Formula; Symmetry; Case; Method; Remark; Result
niobium(IV) telluride (NbTe₂); P6₃/mmc; atomically thin sheet, number of layers: 3; OFR2; -; average DOS within approximately ±0.2 eV of the Fermi level 0.710 states/eV per atom
Nb6CN2; -; (10-10) film, about 9 Å thick (on the ordered crystal's own axes), with W for the outermost Nb; optB88-vdW; -; E_vac − E_F 4.67 eV
cinnabar-type cadmium(II) telluride; -; Rh atom occupying a Cd lattice site (Rh_Cd), site fraction 1/12; GGA-PBEsol; -; substitution energy 1.17 eV
gallium orthoniobate (GaNbO₄); C2/m; -; GGA-PBEsol; doubtful; harmonic average of the effective mass of holes over crystal directions 2.386 m_e
CoGaGe; P4/nmm; -; GGA-PBEsol; -; "average DOS within approximately ±0.4 eV of the Fermi level 0.473 states/eV per atom; degree of spin polarisation around E_F 9.61 %; max. atomic spin moment m_s 0.511 μ_B"
Mg₅Sb; Cmmm; -; GGA-PBEsol; -; incompressibility 42 GPa
Ca₂O₄Pt; Pbam; -; vdW-DF-C09; -; electron effective mass 0.97 m_e
V7Sn; I4/mmm; (100) surface, 8.5 Å film; HSE06 hybrid DFT; -; calculated E_gap 0.00 eV
H₆K₂Mn (110) surface; Fm3̄m; 8.6 Å thick film; DFT-LDA; -; calculated E_gap 1.94 eV
AlCuMg₃Y₃Zn; P6̄; neutral Al-on-Mg antisite (Al_Mg), 27-atom simulation cell; r2SCAN meta-GGA; -; average DOS within approximately ±0.4 eV of the Fermi level 0.604 states/eV per atom
Cd₂CsRb₃Sn₂Te₈; P222; -; HSE06 hybrid DFT; -; V/N 38.6 A^3/atom
CeNi₂; Fd3̄m; -; TM; -; average DOS within approximately ±0.4 eV of the Fermi level 2.185 states/eV per atom